r²SCAN+rVV10 run on unsupported (010) nanosheet comprising 6 cationic layers of orthorhombic Pca21-Hf0.5Zr0.5O2, [001] polar axis, Hf and Zr on alternating atomic planes, HCl adsorbed on both surfaces at 2 per 27 Å² each (remark: not checked against measurements; sensitive to the arrangement of H) finished: absolute vacuum-level difference between the two surfaces = 0.01 eV, Δ(E_vac − E_VBM) relative to the bare film (bulk VBM, mean of the two faces) = 1.01 eV
LDA on r²SCAN+rVV10 geometries run on a free-standing (-111) film of 5 cation layers cut from monoclinic (P21/c) HfO2, with 3 HCl taken up on each face per 44 Å² cell (remark: not checked against measurements; sensitive to the arrangement of H) finished: absolute vacuum-level difference between the two surfaces = 0.00 eV
PBEsol on r²SCAN+rVV10 geometries run on a free-standing (110) film of 4 cation layers cut from non-polar orthorhombic (Pbcn) ZrO2, indexed on a 5.0 × 5.6 × 5.2 Å cell, with 3 H2O taken up on each face per 39 Å² cell (remark: not checked against measurements; the Pbcn crystal isn't quite a minimum; it may have no barrier to the lower form; some molecules are loosely bound and turn easily; sensitive to the arrangement of H; only metastable) finished: absolute vacuum-level difference between the two surfaces = 0.00 eV